{"formula": "bcc Fe", "xc": "PBEsol", "net magnetization [μB per atom]": 2.15, "measured": "saturation moment per atom = 2.2 μB (bcc)"}